Calculated properties

PNSe (space group P32, No. 145); TM; computed minimum direct band gap: 2.067 eV
CaIn2P2 (space group R-3m, No. 166), constrained to the SrIn2P2 lattice; hybrid DFT (HSE06); computed bandgap: 0.83 eV
ZnCu4S4Te (space group I-4, No. 82); DFT (r2SCAN); D_calc: 5.012 g/cc; average nearest-neighbor distance ⟨dNN⟩: 2.279 angstrom; unit-cell parameter a: 8.422 angstrom; lattice parameter c: 5.375 angstrom; average distance from the Cu site to its 4 nearest neighbors: 2.316 angstrom
Sc2SbTe (space group P-6m2, No. 187); rSCAN; near-Fermi-level density of states (DOS, window half-width ≈ 0.2 eV): 0.461 states/eV per atom; mean Fermi speed: 4.494 10⁵ m/s
Sr2Au (space group Pnnm, No. 58); DFT (PBEsol); computed bandgap: 0.00 eV
CaAu2In (space group P4/mmm); DFT (r2SCAN); ρλ figure of merit for basal-plane transport: 12.18 10⁻¹⁶ Ω m²; (ρλ)_c: 8.590 10⁻¹⁶ Ω m²
Ag4TiTe4 (space group I-42m, No. 121), under biaxial strain of -3% in the (110) plane; DFT (PBEsol); ΔE vs. the undeformed cell: 12.97 meV per atom; average in-plane stress (σxx + σyy)/2 (tensile > 0): -2.557 GPa
BaAsF (space group Cmcm, No. 63), under biaxial strain of +2% in the (001) plane; DFT (PBEsol) (remark: doubtful); near-Fermi-level density of states (DOS, window half-width ≈ 0.2 eV): 0.167 states/eV per atom
BaZnGa2Al (space group I-4m2, No. 119), +2% axial strain along [001] at fixed cross-section; DFT (r2SCAN); frequency of the lowest Γ-point optical mode (negative values denote imaginary frequencies): 74.47 cm^-1
Ca2LaTaSe6 (space group R-3, No. 148); GAM (remark: without LO-TO splitting); ω_max(Γ): 216 cm^-1
alpha-Sn (space group Fd-3m, No. 227), under biaxial strain of +1% in the (111) plane; DFT (r2SCAN); computed bandgap: 0.00 eV [lab value: unstrained Sn (α (gray tin), Fd-3m): band gap = 0.0 eV (zero-gap)]
Mg2ZnC3N6 (space group C2/m, No. 12), under 8 GPa pressure; HSEsol; computed minimum direct band gap: 4.719 eV
MgMnPd4Au2N2 (space group I4/mmm, No. 139); DFT (PBEsol) (remark: not the ground state); near-Fermi-level density of states (DOS, window half-width ≈ 0.2 eV): 0.351 states/eV per atom; spin polarization P close to the Fermi level: 5.16 %; isotropic shear modulus μ (Hill approximation): 48.86 GPa; E_VRH: 134.3 GPa; elastic stiffness constant C11: 229.6 GPa; elastic stiffness constant C12: 198.0 GPa
BaSrBiF (space group P4/nmm, No. 129), constrained to the BaCaBiF lattice; SCAN+rVV10; computed bandgap: 0.84 eV
NbTiCN (space group P2/m, No. 10), constrained to the VTiCN lattice; DFT (PBEsol); EPC constant λ: 0.735; conduction-electron mean free path at 300 K: 6.019 nm
Hg2MnZnS2Se2 (space group P1, No. 1), under biaxial strain of +3% in the (001) plane; DFT (r2SCAN); computed bandgap: 0.68 eV